First-principles data

Formula & Space group & System & Functional & Remark & Result & expt. \\
\hline
hexagonal Mg$_3$MoN$_4$ & P$\bar{6}$m2 & - & DFT-r2SCAN & - & volume per atom 9.7 A^3/atom & - \\
orthorhombic Ge$_2$NbTi$_3$ & Pmc2$_1$ & - & DFT-r2SCAN & - & theoretical density 6.42 g/cm^3; energy relative to competing phases 35 meV atom⁻¹; cohesion energy 5.33 eV per atom; electronic density of states at the Fermi level N(E$_F$) 0.46 per eV per atom & - \\
Ga2HfO5 & Cmcm & - & DFT-r2SCAN & - & theoretical density 6.91 g/cm^3; energy relative to competing phases 89 meV atom⁻¹; cohesion energy 5.92 eV per atom & - \\
ZnBeBPN4 & I-4 & - & DD-RSH-CAM with spin-orbit coupling & - & calculated E$_g$^dir − E$_g$ (DD-RSH-CAM) 0.16 eV & - \\
tetragonal C$_4$NiTaTcW$_2$Zr$_3$ & P4mm & - & DFT-PBEsol & - & shear modulus μ 146.5 GPa; modulus of elasticity in tension 372 GPa & - \\
tetragonal Cu$_5$MgO$_8$ & I$\bar{4}$m2 & - & r²SCAN+U & - & theoretical density 5.54 g/cm^3; energy relative to competing phases 95 meV atom⁻¹ & - \\
Mg3Co4Ge3 & P4/nmm & - & DFT-r2SCAN & - & formation energy -0.18 eV per atom & - \\
hexagonal Al$_2$MoSe$_4$ & P6$_3$/mmc & - & r²SCAN+rVV10 & the magnetic order is undecided & maximum on-site magnetic moment 1.54 Bohr magnetons; saturation magnetic polarisation J$_s$ 0.00 T; ferromagnetic stabilization energy relative to the lowest competing magnetic order 0.0 meV per magnetic atom & - \\
NaScGaZr2N5 & P3m1 & - & r²SCANh & - & volume per atom 12.3 A^3/atom & - \\
orthorhombic CoFe$_2$NbScSi & Cmc2$_1$ & - & revTPSS & - & theoretical density 7.10 g/cm^3; electronic density of states at the Fermi level N(E$_F$) 0.80 per eV per atom & - \\
tetragonal copper molybdate (CuMoO$_4$) & I4$_1$md & - & r²SCAN+U & - & energy of the lowest non-altermagnetic order relative to the lowest altermagnetic order -5.0 meV per magnetic atom & - \\
orthorhombic Cr$_5$N$_4$Zn & Cmcm & - & DFT-r2SCAN & - & magnetization M 0.00 μB/atom & - \\
GaGe14Bi & F-43m & - & DFT-r2SCAN & - & compression modulus 64 GPa & - \\
monoclinic BBiMnY$_2$ & P2 & - & r²SCAN+rVV10 & - & calculated E$_{gap}$ 0.00 eV & - \\
trigonal H$_3$IrSc & P$\bar{3}$m1 & - & DFT-r2SCAN & - & volume per atom 9.9 A^3/atom & - \\
Pt3P4 & Pca21 & - & r²SCAN+rVV10 & - & formation energy -0.57 eV per atom & - \\
orthorhombic HfZn$_3$ & Imma & - & DFT-r2SCAN & - & compression modulus 113 GPa & - \\
Mg2HfAs & P4/nmm & - & r²SCAN+rVV10 & - & volume per atom 20.3 A^3/atom & - \\
Fe3Ni2Si3 & P63/mcm & - & DFT-PBEsol & - & formation energy -0.47 eV per atom & - \\
cubic Laves phase Ni$_2$Y & - & (111) slab, non-spin-polarized & DFT-r2SCAN & perhaps lowered by a distortion & E$_{surf}$ 1.57 J/m2 & - \\
Pt2O3 & P-1 & - & DFT-r2SCAN & - & calculated E$_{gap}$ 0.00 eV & - \\
triclinic IrMnNiSnV$_4$ & P1 & - & DFT-r2SCAN & - & volume per atom 14.3 A^3/atom & - \\
zinc-blende lithium iodide & F$\bar{4}$3m & - & DFT-r2SCAN & - & shear modulus μ 6 GPa; modulus of elasticity in tension 15 GPa & LiI (NaCl structure, Fm-3m): Young's modulus = 27.45 GPa (polycrystal, 298 K, Voigt-Reuss-Hill average of single-crystal constants, from single-crystal elastic constants); LiI (rock salt, Fm-3m): shear modulus = 10.89 GPa (single crystal, 295 K, Hill average of single-crystal constants, ultrasonic pulse) \\
monoclinic iron oxyhydroxide (FeO(OH)) & Cm & - & r²SCAN+U+rVV10 & - & magnetisation μ₀M with spins free to rotate 0.00 T; net magnetisation per magnetic atom with non-collinear spins allowed 0.00 Bohr magnetons & - \\
tetragonal Co$_2$Sc$_2$Se$_5$ & I4/mmm & - & r²SCAN+rVV10 & - & maximum on-site magnetic moment 0.54 Bohr magnetons; saturation magnetic polarisation J$_s$ 0.00 T; magnitude of the spin polarization at the Fermi level 0.00 %; ferromagnetic stabilization energy relative to the lowest competing magnetic order -38 meV per magnetic atom & - \\
rhombohedral Mg$_5$P$_3$ & R$\bar{3}$m & (0001) slab & r²SCAN+rVV10 & - & electron work function 3.58 eV & - \\
rhombohedral HfPt$_6$Sc & R$\bar{3}$m & - & the RPA on formation and cohesion (on r²SCAN's orbitals) & - & compound formation energy from RPA total energies -1.11 eV per atom; cohesive energy E$_{coh}$ from ACFDT-RPA 6.58 eV per atom & - \\
rhombohedral C$_2$O$_2$Ta$_3$ & R$\bar{3}$m & - & r²SCAN+rVV10 & - & formation energy -1.54 eV per atom & - \\
monoclinic C$_4$La$_2$Ni$_2$PtSc & P2$_1$/c & - & DFT-r2SCAN & - & formation energy -0.48 eV per atom & - \\
Mn5FeIr3 & Cmcm & - & DFT-r2SCAN & - & shear modulus μ 102 GPa; modulus of elasticity in tension 253 GPa & - \\
PdIn2Se4 & I4/mmm & - & r²SCAN+rVV10 & - & magnetization M 0.00 μB/atom & - \\
tetragonal CdCuIrRuSc$_4$ & P4/mmm & - & r²SCAN+rVV10 & - & shear modulus μ 48 GPa; modulus of elasticity in tension 127 GPa & - \\